Simulation summary

crystal & space group & system & method & result \\
\hline
Au4Ga3 & I4/mmm & (110) surface, ending in Au4Ga3 over Au4Ga3 & r2SCAN & work function φ 4.67 eV \\
Pb$_2$ZrTiO$_6$ & R3m, No. 160 & - & r2SCAN & cell volume per atom 13.5 Å³ per atom \\